Computed values

crystal & space group & functional & remark & ΔH$_{f}$ [eV per atom] \\
\hline
FeMnPtNi intermetallic & P2/m, monoclinic & SevenNet-0 (machine-learned potential) & not the ground state & -0.03 \\